Simulation summary

Crystal & Space group & System & Method & Remark & Result \\
\hline
Cs4PrDy2BiSeS7 & Cm, No. 8 & - & r2SCAN with the gap of HSE06, with independent particles & - & film extinction coefficient at 193 nm 1.17; index of refraction of the film at 193 nm 2.21 \\
IrBO3 & R-3c, No. 167 & - & HSE06 & - & theoretical lowest direct bandgap 3.56 eV \\
MoNO2F5 & P1, No. 1 & - & BSE on r2SCAN & - & N K-edge linear dichroism 25.63 Mb; BSE depth of the lowest-energy N K-edge XAS peak below the CBM 8.5 eV \\
SrTa2N4 & P2_1/c, No. 14 & gap: HSE06, wavelength: 193, period: 100, width: 30, height: 150 & an index that was given by hand & with an index that was given by hand & extinction ratio of the wire grid at 193 nm 56.7 dB; wire-grid polarizer transmittance at 193 nm 28 %; index of refraction of the film at 193 nm 2.20; film extinction coefficient at 193 nm 1.18 \\
Cs2RbGaOS2 & P21/c & - & DD-r2SCANH with spin-orbit coupling & - & theoretical band gap E_g 4.9 eV \\
Cd2Ge2AsP3 & C2 & - & r2SCAN & - & cell volume per atom 23 Å^3/atom \\
LiGaGe2Si5As2 & P3m1, No. 156 & - & r2SCAN+rVV10 & without scattering by electrons & BTE-calculated LTC along the a axis at room temperature using r2SCAN 20.81 W m⁻¹ K⁻¹; phonon thermal conductivity along b at room temperature from r²SCAN Boltzmann transport calculations 20.81 W m⁻¹ K⁻¹; r2SCAN BTE lattice thermal conductivity along c at room temperature 2.18 W m⁻¹ K⁻¹; isotope-pure κ_ph at room temperature, averaged over directions (BTE, r2SCAN) 15.41 W m⁻¹ K⁻¹; max. principal κ_L (300 K, BTE, r2SCAN) 20.81 W m⁻¹ K⁻¹ \\
Ba3Si6O6(CN2)3N4 & P3, No. 143 & - & PBE0 & - & theoretical lowest direct bandgap 6.40 eV; theoretical E_g (with SOC) 6.24 eV; crystallographic density D_x 3.30 g/cm^3; energy above the lowest-energy combination of other phases 40 meV/atom \\
Na3Ca3Mg3Sb2PTe3 & P31m, No. 157 & - & r2SCAN & - & cell volume per atom 29 Å^3/atom \\
pyrite-type FeSe2 & - & (110) face, spin-paired calculation & LDA & - & surface energy per unit area 1.5 J m-2 \\
Zr2Se3S3 & Pm, No. 6 & - & r2SCAN+rVV10 & - & crystallographic density D_x 4.67 g/cm^3; energy above the lowest-energy combination of other phases 50 meV/atom; cohesive energy E_c 4.97 eV per atom \\
CdBe3Se4 & I-42m & (110) surface & r2SCAN & - & surface energy per unit area 0.5 J m-2 \\